Formula  Space group  Method  Shear modulus μ [GPa]  Elastic modulus [GPa]
AlRhBr₂Cl₄  C2/c, monoclinic  r²SCAN+rVV10  14  35
ZnInAlO₄  P2/m, monoclinic  r²SCAN+rVV10  71  189
CaLaAlTiO₆  Pc, monoclinic  r2SCAN meta-GGA  112  282
Ba₂Ti₃TaAs₄O₂  Cmmm, orthorhombic  DFT (PBEsol)  44  113
Nb₃W₂Si₃C  P6₃/mcm, hexagonal  r2SCAN meta-GGA  123  316
CsNaMnAs₂O₆  P2₁/c, monoclinic  r²SCAN+U  8  23
SrMg₂P₂  P-3m1, trigonal  r2SCAN meta-GGA  45  107
Na₆SrBr₈  Fm-3m, cubic  r²SCAN+rVV10  12  30
WAl6  Cmcm  DFT (PBEsol)  57  146
Sc2HgB3  P-3m1  r2SCAN meta-GGA  63  164
NaMg₂Zr₅N₄  P-3m1, trigonal  r2SCAN meta-GGA  46  118
Zn8SeS7  Pmn21  r²SCAN+rVV10  34  89